nickel interstitial in amorphous TiSi2O6, defect charge 0, ensemble average over cells by r²SCAN (remark: a learned potential made the glass) => Bader charge of Ni (at the start of migration) 0.37 e, net spin moment (at the start of migration) 0.0 μB, distance from Ni to its nearest atom (at the start of migration) 1.77 Å, strain energy of the glass (at the start of migration) 1.11 eV
nickel interstitial in amorphous ZnSnO3, charge state +3, ground-state site in each structural model, averaged over models by r²SCAN (remark: a learned potential made the glass; charge or spin leaves the guest in some cells) => Bader charge of Ni 1.33 e, net spin moment 2 μB
isolated Ni atom dissolved in borosilicate glass (B/Si = 4/15), charge state -1, ground-state site in each structural model, averaged over models by r²SCAN (remark: the glass is a bond-switching model) => Bader charge of Ni 0.21 e, net spin moment 1 μB
iridium monosilicide in Pnma, No. 62, Ni diffusion by exchange with a vacancy, Si sublattice, paired with V_Si, lattice parameters b < a < c by r²SCAN => Bader charge of Ni (in the lowest state) 0.27 e, magnetic moment of Ni (in the lowest state) 0.82 μB, relaxation volume (in the lowest state) -4.1 Å³, shortest Ni-Si distance (in the lowest state) 2.49 Å, shortest Ni-Ir distance (in the lowest state) 2.50 Å
one extra Ni atom in 7% F fluorosilicate glass (SiOF), defect charge +1, ensemble average over cells by r²SCAN (remark: the glass is a bond-switching model) => Bader charge of Ni (at the transition state of migration) 0.80 e, net spin moment (at the transition state of migration) 1 μB, distance from Ni to its nearest atom (at the transition state of migration) 2.01 Å, strain energy of the glass (at the transition state of migration) 0.58 eV
nickel interstitial in amorphous La2Si2O7, charge state +1, ground-state site in each structural model, averaged over models by r²SCAN (remark: a learned potential made the glass) => Bader charge of Ni 0.69 e, net spin moment 1 μB
Ti2AlC in P63/mmc, Ni migration by the interstitial mechanism by r²SCAN => Bader charge of Ni (in the lowest state) -2.73 e, magnetic moment of Ni (in the lowest state) 0 μB, relaxation volume (in the lowest state) 6.7 Å³, shortest Ni-Al distance (in the lowest state) 2.20 Å, shortest Ni-Ti distance (in the lowest state) 2.83 Å